DFT results

crystal	theory	remark	log10 of the forward rate constant in s⁻¹ (200 °C)	log10 of the forward rate constant in s⁻¹ (300 °C)	log10 of the forward rate constant in s⁻¹ (400 °C)	log10 of the backward rate constant in s⁻¹ (300 °C)
cyclo[CCHCHCHCH]* -> CHCHCHCHC* on N/Ti-terminated TiN(100)	harmonic transition-state theory on rev-vdW-DF2	this method missed its lab check on barriers	-6.6	-3.2	-0.9	10.0